We ran B3LYP-D4/C-PCM with no outer waters on aqueous [Sb(C2H4NO2)(OH)3]⁻ (seesaw, singlet, ligand bound by 1 amine N; ligand, in any protonation state: glycinate) and found that its bond distance between the antimony centre and the ligand's amine N atom is 2.541 angstrom, its shortest Sb–O(hydroxo) bond distance is 2.011 angstrom and its longest Sb–OH bond length is 2.094 angstrom.